Calculated properties

1. MoW2S6 (Cm), sheet, 2 layers: PBE+D3(BJ) (remark: doubtful) ionisation energy 5.33 eV
2. trigonal W2Mo2S7Te (P3m1), V_W^{0} (site 1 of 2), calculated in a cell of 36 atoms: GGA-PBE computed max. energy gap near E_F 0.478 eV, computed E_LUMO − E_HOMO 0.478 eV
3. RbGaF4, film with its surfaces parallel to the (100) planes, roughly 7 angstroms thick, using the ordered phase's crystallographic axes, outermost fluorine atoms replaced by chlorine: LDA computed lowest direct band-gap energy E_dir 5.125 eV
4. low cristobalite (silicon(IV) oxide), (100)-oriented surface, 5.0 Å thick: GGA-PBEsol average nearest-neighbor distance 1.632 Å, film thickness measured between the outermost atomic centers 2.129 Å, shortest interatomic contact 1.618 Å
5. monoclinic Sn2GeZnO4 (Pm), freestanding sheet, 2L: HSE06@PBE (remark: doubtful) EA 2.60 eV
6. β-SrSi2 (I41/amd), Ca substituting for Sr, 1 in 10: r²SCAN average DOS within approximately ±0.4 eV of the Fermi level 0.281 states/eV per atom
7. H4SnN2F2 (C2/m), sheet, 2 layers: HSE06@PBE EA 2.00 eV
8. SiGe (P1), neutral Ge vacancy (site 3 of 4), 32-atom cell, Ge-rich: MACE-MPA-0 (machine-learned potential) defect formation energy 2.10 eV